Simulation summary

r²SCAN gives Ni3AuS [Pm-3m] a Voigt–Reuss–Hill shear modulus of 33.74 GPa, a polycrystalline Young's modulus (Hill) of 94.14 GPa, a stiffness matrix element C11 of 332.4 GPa, a stiffness matrix element C12 of 58.54 GPa, a stiffness matrix element C44 of 5.71 GPa and a Poisson's ratio (Hill) of 0.395.
HSE06 gives LiMgPtPb [F-43m] a B_0 of 79 GPa.
PET-OMat-S (machine-learned potential) predicts that Pb2SnSTeSe [Cmcm] has a mean atomic volume of 30.6 Å³ per atom.
PET-OMat-S (machine-learned potential) predicts that Ni4AgAl5 [P4/mmm] has a B_0 of 140 GPa.
SevenNet-l3i5 (machine-learned potential) predicts that V3NbRu2 [P4/mmm] has a stiffness matrix element C44 of 30.37 GPa, a Poisson's ratio (Hill) of 0.426, a longitudinal sound velocity v_l (polycrystalline) of 5.843 km/s, a shear sound speed (polycrystalline) of 2.102 km/s and a Debye temperature from elastic wave velocities of 292.8 K.
PBEsol predicts that FeCoPtNi [P2/m] has a DOS within ~0.2 eV of E_F of 0.881 states/eV per atom, an average v_F of 3.280 10⁵ m/s, a spin polarization P close to the Fermi level of -55.34 % and a largest on-site spin moment of 2.858 μ_B.
PET-OMat-S (machine-learned potential) predicts that Ni5In2Sn [I4/mmm] (remark: without LO-TO splitting) has a highest-frequency Γ mode without LO–TO splitting of 245 cm-1.
CHGNet 0.3.0 (machine-learned potential) gives Co7Ni2Cu [P3m1] (uniaxial ε_[0001] = -3.6%, ε_⊥ = 0) an energy relative to the unstrained structure of 11.02 meV per atom and a uniaxial normal stress (compression negative) of -10.20 GPa.
LDA predicts that an ultrathin sheet of Bi2O2ClBr (ε_biax = +1% in plane) has an energy relative to the unstrained structure of 2.053 meV per atom and a mean normal membrane stress (tension positive) of 1.289 N/m.
PBE+U gives Gd3Pd6In2Sn3 [Pmmn] an a-axis length of 4.580 Å, a b of 12.96 Å and a lattice constant c of 10.01 Å.
PBEsol predicts that Cs4CdIn2Cl12 [R-3m] has a computed minimum direct band gap of 1.802 eV.
r²SCAN predicts that BaCaCu8P4 [C2/m] (+0.75% biaxial strain in the (100) plane) has a maximum distance from Ba to its first-shell neighbors of 3.549 Å and an out-of-plane strain normal to (100) of -0.400 %.
PBEsol gives Pt16BiAs [C2/m] an enthalpy of formation of 0.00 eV atom⁻¹.
MACE-MPA-0 (machine-learned potential) gives potassium pentaselenide (K2Se5) [C2/m] (at 2 GPa) a mean atomic volume of 28.1 Å³ per atom.
r2SCAN+rVV10 gives C5H10N2O6 [P2_1] (at 6 GPa) a computed band gap E_g of 5.22 eV.
r²SCAN gives Mg2Hg2S3Se [Cmm2] a mean atomic volume of 25.2 Å³ per atom.
WC gives FeNbGe2 [Pmmn] (up-up-down-down magnetic structure) a magnetic moment of 0.00 μ_B/atom.
DSH predicts that wurtzite beryllium oxide [P6_3mc] has a computed band gap E_g of 11.48 eV. Measurements on BeO (P63mc) find a band gap of 10.6 eV.
r²SCAN predicts that InNbO4 [P2/c] (+2% biaxial strain in the (001) plane, other dimensions held) (remark: doubtful: two programs disagree under PBEsol) has an energy relative to the unstrained structure of 11.07 meV per atom.
EAM (force field) gives Ti2CoAl2 [R3m] a stiffness matrix element C44 of 26.44 GPa, a Poisson's ratio (Hill) of 0.337, a longitudinal sound velocity v_l (polycrystalline) of 5.575 km/s, a shear sound speed (polycrystalline) of 2.765 km/s and a Debye temperature from elastic wave velocities of 366.2 K.
DD-RSH-CAM gives Ba3ZrTi2O9 [Amm2] (at 12 GPa) a computed band gap E_g of 4.65 eV.
PBEsol gives TaTi3V6W2 [R-3m] (R-3m chemical order, 12% hetero-pairs) a mean atomic volume of 15.0 Å³ per atom.
HSE06 gives ScPdSb2 [P4/nmm] a computed band gap E_g of 0.00 eV.
r²SCAN predicts that Pd2Pt2Ni7 [C2/m] (remark: doubtful: it includes the strain energy of another functional's geometry) has an enthalpy of formation of -0.03 eV atom⁻¹.
PBEsol gives In4Ga2P5As [P3m1] (+3% axial strain in the [1-100] direction) an energy relative to the unstrained structure of 6.029 meV per atom and a uniaxial normal stress (compression negative) of 2.714 GPa.
PBEsol+DMFT predicts that PdPtMnTe6 [P312] has a maximum dynamically screened moment of a d shell in the paramagnetic state of 2.927 μ_B and a largest instantaneous d-shell moment m_inst of 3.189 μ_B.
PBEsol predicts that Sc6PtTe2 [P-62m] has a DOS within ~0.2 eV of E_F of 1.212 states/eV per atom, a Voigt–Reuss–Hill shear modulus of 31.39 GPa, a polycrystalline Young's modulus (Hill) of 83.62 GPa, a stiffness matrix element C11 of 117.9 GPa, a stiffness matrix element C12 of 86.24 GPa and a stiffness matrix element C13 of 55.74 GPa.
PET-OMat-S (machine-learned potential) gives CuAg2Sn4 [C2/m] a Voigt–Reuss–Hill shear modulus of 12.71 GPa, a polycrystalline Young's modulus (Hill) of 35.49 GPa, a Poisson's ratio (Hill) of 0.396, a longitudinal sound velocity v_l (polycrystalline) of 3.057 km/s, a shear sound speed (polycrystalline) of 1.271 km/s and a Debye temperature from elastic wave velocities of 151.1 K.
BEEF-vdW gives Fe4CoSi2 [R-3m] a magnetic moment of 1.14 μ_B/atom.
LDA predicts that ZrVS2Se2 [P-6m2] (at the lattice parameters of MoVS2Se2) has a magnetic moment of 0.07 μ_B/atom.
r2SCAN0 predicts that MgGa2HfO6 [R3] has a strong-absorption edge at α = 10 × 10⁴ cm⁻¹ of 7.143 eV, an optical reflectivity at a wavelength of 589 nm of 8.759 %, an index of refraction n for 589 nm light of 1.841, a k at 589 nm of 0.000, an index of refraction n for 193 nm light of 2.141 and a k at 193 nm of 0.000.
r2SCAN0 predicts that Sc2Se2Te [Immm] has a computed band gap E_g of 2.33 eV.